Computed values

When GdYAl4 (F-43m) (1 + 1 superlattice) is calculated with PBEsol+SOC, the density of states N(E) averaged over approximately EF ± 0.4 eV is 0.589 states/eV per atom, the largest single-site spin moment (m_max) is 6.878 μ_B and the maximum absolute site-resolved orbital moment m_orb is 0.034 μ_B.
When NbB2 (R-3m) is calculated with MGGAC, the density of states N(E) averaged over approximately EF ± 0.4 eV is 0.138 states/eV per atom.